Computed values

- AuSbTe2 (P3m1): PBEsol+D3(BJ) (remark: doubtful: it includes the strain energy of another functional's geometry) formation energy 0.3 eV per atom
- Co2Cu (I4/mmm): DFT (LDA) (remark: doubtful: it includes the strain energy of another functional's geometry) formation energy 0.8 eV per atom
- Al6PAs5 (P3m1): PET-OMat-S (machine-learned potential) formation energy -0.5 eV per atom
- Ag2Cu3Se4 (P-43m): SevenNet-l3i5 (machine-learned potential) formation energy 0.0 eV per atom
- InGa2AlSb4 (Cm): PET-OMAD-S (machine-learned potential) formation energy -0.1 eV per atom
- GaIn3PSb2As (Pm): DFT (r2SCAN) formation energy -0.3 eV per atom
- KCuNbN2 (P-4m2): DFT-PBE (remark: doubtful: it includes the strain energy of another functional's geometry) formation energy -0.2 eV per atom
- SrTiO3 (P4mm): DFT-PBEsol formation energy -3.2 eV per atom; vs observed: SrTiO3 (Pm-3m): formation enthalpy -400.9 kcal/mol (298 K)
- BaSrHf2O6 (Fm-3m): LAK (remark: doubtful: it includes the strain energy of another functional's geometry) formation energy -3.7 eV per atom
- PbO (P4_2/mmc): revPBE (remark: doubtful: it includes the strain energy of another functional's geometry) formation energy -0.6 eV per atom; vs observed: PbO (α, red, tetragonal, P4/nmm): formation enthalpy -218.99 kJ/mol (298.15 K)
- KScAlTaO6 (P4mm): MACE-MPA-0 (machine-learned potential) formation energy -2.9 eV per atom
- Cd3B2Pb3C2 (P-6m2): DFT-PBE formation energy 1.1 eV per atom